DFT results

crystal; system; functional; remark; shift in Hf 4f core-electron binding energy (CEBE) on going from HfF4 gas (vacuum-level zero) to the solid (Fermi-level zero) [eV]
monoclinic HfO2(010) between TiN(001) electrodes with 3.7 more O per nm²; "Hf atom (bonded to 6 O at 1.99 to 2.21 Å; bonded to the added O; 3.1 Å into the monoclinic HfO2(010) from the electrode's outer plane) at interstitial O (1.7 Å into the monoclinic HfO2(010) from the electrode's outer plane) in a stack"; LAK ΔSCF on r²SCAN geometries; "atoms' shifts narrowly missed their lab check; one small model of the interface; includes a wider rearrangement of the stack; a final state screened by an electron from the metal, up to 1 eV under the poorly screened one; the oxide's binding energies are probably too high"; -8.52